First-principles data

- Ag(001) top electrode / P4mm BaTiO3(001) / SrO-terminated SrRuO3(001) bottom electrode stack under short-circuit conditions, 17 cation planes ending in TiO2, cubic perovskite SrRuO3 and fcc Ag electrodes coherently matched to the film, abrupt single-domain model, P pointing from the top interface toward the bottom after self-switching from the opposite polarity: r2SCAN+rVV10 (remark: not checked against measurements; sensitive to spin; carriers spilled into the film in r2SCAN+rVV10, so barriers and fields reflect a pinned band edge, not the interface) electric displacement field at the center of the film 35.8 μC/cm²